First-principles data

According to ωB97X-D3(BJ), the transition state of the gas-phase reaction Hf(MeCp)2(CH3)2 + cyclo[OSiH2OSiH2OSiH2] → Hf(OSiH2OSiH2OSiH2(cyclo[C(CH3)CHCHCHCH]))(MeCp)(CH3)2 (singlet path; second reactant: a molecular model of a siloxane ring of three Si; surface modeled: silica) (remark: another of the model's groups binds in the highest saddle, which may lie too low) has a Hf···C separation in the bond undergoing cleavage of 2.73 angstrom, a Mayer bond order (MBO) of the Hf–C bond being broken of 0.44, a Si···O separation in the bond undergoing cleavage of 1.83 angstrom, a Mayer bond order (MBO) of the Si–O bond being broken of 0.64, an incipient Hf–O bond distance of 2.25 angstrom and a Mayer bond order of the developing hafnium–oxygen bond of 0.34.